Simulation summary

At the LC-ωPBE-D3(BJ)/SMD//B3LYP-D4 with no outer waters and a literature proton hydration energy level, the deprotonation of [Pb(C6H4O2)(H2O)2] in water to give [Pb(C6H4O2)(OH)]⁻, H2O and H⁺ (ligand, in any protonation state: catecholate) (remark: the same calculation in ωB97M-V/SMD missed its lab check; the method's mean absolute error on like measurements is 4.1 log units) shows a pKa at 25 °C of 12.3.